First-principles data

According to AM05, P substituting for C (next to 3 V and 3 Zr) in Zr3VIn2C2 (P3m1) (1 in 8) has a density of states within about 0.4 eV of the Fermi energy of 0.493 states/eV per atom, a spin polarization near the Fermi level of 0.00 %, a total spin magnetic moment of the cell of 1.574 Bohr magnetons and a maximum spin magnetic moment on a single atom of 0.923 Bohr magnetons.